DFT results

SnSrO2 (space group P4mm, no. 99); PBEsol+D3(BJ) (remark: doubtful: it relaxed to a cell whose proportions differ from the given one's by over 8%); lowest zone-center optical phonon frequency (negative if imaginary): 133.8 cm⁻¹
PbSnGe2 (space group R3m, no. 160); GGA-PBE; lowest zone-center optical phonon frequency (negative if imaginary): 34.92 cm⁻¹
PtW2Ge5 (space group P4/mmm, no. 123); PET-OMat-S (machine-learned potential); lowest zone-center optical phonon frequency (negative if imaginary): -74.52 cm⁻¹
Nb3Ta2N5 (space group P-6m2, no. 187); PET-MAD-S 1.6 (machine-learned potential); lowest zone-center optical phonon frequency (negative if imaginary): 86.51 cm⁻¹
Sr2NaSiI (space group P4mm, no. 99), +2.25% shear, axes [100] and [001]; GGA-PBEsol; lowest zone-center optical phonon frequency (negative if imaginary): 41.85 cm⁻¹
Ba3O2Se (space group I4/mmm, no. 139); SevenNet-0 (machine-learned potential); lowest zone-center optical phonon frequency (negative if imaginary): -106.8 cm⁻¹
Ge3Si (space group P-3m1, no. 164), -1% equibiaxial strain in (11-20); PET-OMAD-S (machine-learned potential); lowest zone-center optical phonon frequency (negative if imaginary): 49.91 cm⁻¹
Nb3Ru2C2N3 (space group Amm2, no. 38); SevenNet-0 (machine-learned potential); lowest zone-center optical phonon frequency (negative if imaginary): -339.2 cm⁻¹
LaHgTe2 (space group R-3m, no. 166); DFT-LDA; lowest zone-center optical phonon frequency (negative if imaginary): 44.60 cm⁻¹
SnHgNi2 (space group P-6m2, no. 187); PET-OMat-S (machine-learned potential); lowest zone-center optical phonon frequency (negative if imaginary): 44.78 cm⁻¹
SnGeN2 (space group I-42d); PET-OMat-S (machine-learned potential); lowest zone-center optical phonon frequency (negative if imaginary): -177.8 cm⁻¹
MnSi2 (space group Fm-3m, no. 225); GGA-PBE; lowest zone-center optical phonon frequency (negative if imaginary): 283.7 cm⁻¹